Calculated properties

r²SCAN on HSE06 geometries predicts that Fe on the Hf site in monoclinic HfO2 (charge -2, spin 2, about C1 symmetry, nucleus: O with 2 Hf at 1.98 to 2.05 Å and 1 Fe at 2.09 Å, 2.09 Å from the atom with the most spin) has a quadrupole coupling eQVzz/h of ¹⁷O of -0.95 MHz and a net spin on the atom (in its Voronoi cell) of 0.045 electrons.